Calculated properties

When TaBr5 [C2/m] is calculated with r2SCAN+rVV10, the net spin moment is 0.0 μB/atom.
When Zn2AlSbN4 [I-4] is calculated with r2SCANh, the calculated band gap Eg is 2.3 eV.
When MgIn2Se4 [P21/m] (start: r²SCAN) is calculated with GW (G₀W₀@r2SCAN), the calculated band gap Eg is 2.3 eV.
When KLu(SO4)2 [R-3] is calculated with DFT-r2SCAN, the heat of formation is -2.2 eV per atom.
We ran DFT-HSE06 on CuInTe2 [I-42d] and found that its net spin moment is 0.0 μB/atom.
We ran DFT-r2SCAN on HfZr3Ni2 [Fmm2] and found that its mass density is 8.68 g/cm3, its E_compound − E_competing phases is 11 meV per atom, its cohesion energy is 5.76 eV per atom and its total DOS at the Fermi energy is 0.86 per eV per atom.
We ran DFT-HSE06 on AgTeI [P41] and found that its calculated band gap Eg is 1.4 eV.
We ran HSEsol on Tl2HgSnSe4 [I-42m] and found that its net spin moment is 0.0 μB/atom.
We ran PBEsol, harmonic on CsCdSb [P-6m2] (element: Cs) and found that its one-dimensional root mean square displacement of cesium atoms at 298 K (PBEsol) is 0.168 angstrom.
When (H3O)I [R3m] is calculated with r2SCAN+rVV10, the volume is 16 A^3/atom.
When VMnB2 [P21/m] is calculated with DFT-r2SCAN, the net spin moment is 0.0 μB/atom.
When Gd2S3 [Pnma] is calculated with r2SCAN+rVV10, the calculated band gap Eg is 0.8 eV. When Gd2S3 (phase not stated) is measured, the band gap is 2.55 eV.
We ran r2SCAN+rVV10 on KBiFe2O5 [P4/mmm] and found that its volume is 13 A^3/atom.
When Tl2BaF8 [C2/m] is calculated with DFT-r2SCAN, the volume is 14 A^3/atom.
We ran DFT-r2SCAN on LiCaAs [Pnma] and found that its mass density is 3.30 g/cm3 and its cohesion energy is 3.41 eV per atom.
We ran DFT-r2SCAN on LaAuAs2 [P4/nmm] and found that its heat of formation is -0.9 eV per atom.
We ran DFT-r2SCAN on LiLaTi2O6 [R3] and found that its net spin moment is 0.0 μB/atom.
When PbHgO2F2 [Fdd2] is calculated with DFT-HSE06, the calculated min. direct gap is 1.24 eV.
We ran DFT-r2SCAN on Li4Cu2PdO5 [Pmmm] and found that its mass density is 4.45 g/cm3, its E_compound − E_competing phases is 38 meV per atom and its cohesion energy is 4.06 eV per atom.
We ran PBEsol+DMFT at 600 K, paramagnetic on Ba2La2Mn4O11 [Cmmm] (double counting: following, kelvin: 600) and found that its paramagnetic DFT+DMFT gap is 1.0 eV, its largest long-time local moment (z component, paramagnetic DMFT) is 3.9 Bohr magnetons and its highest DMFT-calculated instantaneous local moment along the quantization axis is 3.96 Bohr magnetons.
When Li4Mn3CrO8 [R-3m] is calculated with r2SCAN+rVV10, the maximum local magnetic moment is 3.29 Bohr magnetons, the magnetization is 0.74 T and the lowest energy among non-FM spin configurations, referenced to FM is -65 meV per magnetic atom.
When MnNi3P2 [Pn-3m] (double counting: fixed, kelvin: 600) is calculated with PBEsol+DMFT at 600 K with a fixed double counting, the magnetic-ion PDOS normalized to the total DOS at the poorer DMFT gap edge (0 when the gap is absent or determined by a wide band) is 0.0 %.
We ran r2SCAN+U on NaMnCl4 [R-3] and found that its maximum local magnetic moment is 3.77 Bohr magnetons, its magnetization is 0.31 T and its lowest energy among non-FM spin configurations, referenced to FM is 18.3 meV per magnetic atom.
When BaSe3 [P-421m] is calculated with r2SCAN+rVV10, the modulus of rigidity is 23 GPa and the elastic modulus (E) is 58 GPa.
When Na2NiO2 [I4/mmm] is calculated with r2SCAN+rVV10, the heat of formation is -1.3 eV per atom.
We ran HSEsol on RbLiZn3S4 [R3m] and found that its volume is 20 A^3/atom.
When Au5S2Br [Cmme] is calculated with r2SCAN+rVV10, the heat of formation is -0.1 eV per atom.
We ran DFT-PBE on cubic Laves phase SrPd2 [Fd-3m] and found that its heat of formation is -0.6 eV per atom.
When alpha-TiNBr [Pmmn] is calculated with HSE06+D3, the net spin moment is 0.0 μB/atom.
When K2Zn(CO3)2 [R-3m] is calculated with r2SCAN+rVV10, the volume is 12 A^3/atom.
We ran r2SCAN+rVV10 on Tl2Ti(BO3)2 [R-3m] and found that its heat of formation is -2.4 eV per atom.
When Cs2HgTe2 [Ibam] is calculated with DFT-PBE, the volume is 48 A^3/atom.